Simulation summary

According to WC, ordered LuSe0.5S0.5 [P4/mmm, no. 123] (remark: doubtful: it includes the strain energy of another functional's geometry) has an enthalpy of mixing ΔH_mix from the Fm-3m end members LuS and LuSe of 29.05 meV per atom.